At the r2SCAN level, Sn<sub>3</sub>Pb<sub>2</sub>Si<sub>3</sub> [Amm2, no. 38] (pressurized to 3 GPa) shows a density of states within about 0.2 eV of the Fermi energy of 0.090 states/eV per atom. At the GAM level, LaPdMnGe<sub>2</sub> [I-4m2, no. 119] (biaxially strained by +2% in the (110) plane) shows a density of states within about 0.2 eV of the Fermi energy of 0.471 states/eV per atom, an electron spin polarization in an energy window around E<sub>F</sub> of -17.17 %, a max. atomic spin moment m<sub>s</sub> of 3.978 Bohr magnetons, a strain energy E<sub>s</sub> of 6.419 meV/atom and a mean in-plane stress σ<sub>∥</sub> (positive = tensile) of 3.024 GPa. Experiment gives Pb (Fm-3m) a shear modulus of 5.59 GPa (293 K, typical value), a Young's modulus of 16 GPa, a C11 of 49.5 GPa (single crystal, 298 K, adiabatic) and a C12 of 40.3 GPa (single crystal, 298 K). At the PBEsol level, Pb [Fm-3m] shows a density of states within about 0.2 eV of the Fermi energy of 0.492 states/eV per atom, a mean Fermi speed of 14.31 10⁵ m/s, a shear modulus (VRH average) of 13.23 GPa, a Young's modulus (Voigt–Reuss–Hill average) of 36.33 GPa, a second-order elastic constant C<sub>11</sub> of 57.14 GPa and a second-order elastic constant C<sub>12</sub> of 43.25 GPa. At the r²SCAN+SOC level, PtAg<sub>3</sub> [C2/m, no. 12] shows a density of states within about 0.2 eV of the Fermi energy of 0.348 states/eV per atom and a mean Fermi speed of 7.940 10⁵ m/s. At the optB88-vdW level, FeSi-type PdAl (biaxially strained by -1% in the (001) plane) shows a density of states within about 0.2 eV of the Fermi energy of 0.270 states/eV per atom, a strain energy E<sub>s</sub> of 2.293 meV/atom and a mean in-plane stress σ<sub>∥</sub> (positive = tensile) of -2.563 GPa. According to PBEsol, Y<sub>2</sub>VIr<sub>3</sub> [R-3m, no. 166] has a density of states within about 0.2 eV of the Fermi energy of 0.599 states/eV per atom, a shear modulus (VRH average) of 77.54 GPa, a Young's modulus (Voigt–Reuss–Hill average) of 205.0 GPa, a second-order elastic constant C<sub>11</sub> of 334.4 GPa, a second-order elastic constant C<sub>12</sub> of 114.0 GPa and a second-order elastic constant C<sub>13</sub> of 125.7 GPa. At the r2SCAN level, La<sub>2</sub>NiPd [P4/mmm, no. 123] shows a density of states within about 0.2 eV of the Fermi energy of 0.849 states/eV per atom, an orientationally averaged unscreened plasma frequency of 5.044 eV, an in-plane Drude plasma frequency of 5.144 eV, an unscreened plasma frequency along c of 4.838 eV, an orientation-averaged ρλ product of 10.70 10⁻¹⁶ Ω m² and an in-plane ρλ product of 10.13 10⁻¹⁶ Ω m². According to HSE06, Au2LuMgZn2 [P-3m1, No. 164] (on the lattice of MgLaAu2Zn2) has a density of states within about 0.2 eV of the Fermi energy of 0.363 states/eV per atom. According to PBEsol, Sc<sub>3</sub>Se [Cmcm, no. 63] has a density of states within about 0.2 eV of the Fermi energy of 1.030 states/eV per atom, a shear modulus (VRH average) of 44.64 GPa, a Young's modulus (Voigt–Reuss–Hill average) of 111.7 GPa, an isotropic Poisson ratio (VRH) of 0.251, an isotropic aggregate V<sub>P</sub> of 5.570 km s⁻¹ and an isotropic aggregate V<sub>S</sub> of 3.213 km s⁻¹. At the r2SCAN level, Lu2AsBi [R-3m] shows a density of states within about 0.2 eV of the Fermi energy of 0.137 states/eV per atom. According to r²SCAN+SOC, YZnSn<sub>2</sub> [P4/nmm, no. 129] (biaxially strained by -0.5% in the (001) plane) has a density of states within about 0.2 eV of the Fermi energy of 0.369 states/eV per atom, a strain energy E<sub>s</sub> of 0.442 meV/atom and a mean in-plane stress σ<sub>∥</sub> (positive = tensile) of -0.634 GPa. According to r²SCAN-L, Ti<sub>6</sub>N [P-31m, no. 162] has a density of states within about 0.2 eV of the Fermi energy of 0.785 states/eV per atom.